Simulation summary

At the ωB97X-D3(BJ) level, the gas-phase ligand exchange Ir(acac)(CO)2 + SiH3N(CH3)2 → Ir(N(CH3)2)(CO)2 + SiH3OC(CH3)(CHC(CH3)(O)) (acac: acetylacetonate) shows a r(Ir–O) of the reacting bond in the first reactant of 2.04 Å, an Ir–O Mayer bond order in the first reactant (reacting bond) of 0.94, a Hirshfeld partial charge on the Ir atom of the first reactant of 0.09 e, a length of the reacting Si–N bond in the second reactant of 1.72 Å, a Mayer bond index for the Si-N bond that reacts in the second reactant of 1.11 and a q_Hirshfeld(Si) in reactant 2 of 0.34 e.
According to ωB97X-D3(BJ), gaseous IrO⁺ (quintet, cation of: iridium monoxide) has an Ir-O internuclear distance of 1.713 Å.
At the ωB97X-D3(BJ) level, the gas-phase silylation Ir(acac)(CO)2 + SiH2Cl2 → Ir(SiHCl2)(CO)2 + Hacac (Hacac: acetylacetone (enol), acac: acetylacetonate) shows a r(Ir–O) of the reacting bond in the first reactant of 2.04 Å, an Ir–O Mayer bond order in the first reactant (reacting bond) of 0.94, a Hirshfeld partial charge on the Ir atom of the first reactant of 0.09 e, a length of the reacting H–Si bond in the second reactant of 1.47 Å and a Mayer bond index for the H-Si bond that reacts in the second reactant of 0.94.
At the ωB97X-D3(BJ) level, the transition state of the gas-phase ligand exchange Ir(acac)(CO)2 + BH3 → IrH(CO)2 + BH2OC(CH3)(CHC(CH3)(O)) (singlet path, step 2 of 2; acac: acetylacetonate) shows a d(Ir–O) for the bond broken by the reaction of 2.06 Å, a bond order (Mayer) of the Ir–O bond broken on going from reactants to products of 0.38, a d(B–H) for the bond broken by the reaction of 1.82 Å, a bond order (Mayer) of the B–H bond broken on going from reactants to products of 0.21, an Ir–H distance (bond formed in the reaction) of 1.63 Å and a Mayer bond order of the Ir–H bond formed in the reaction of 0.68.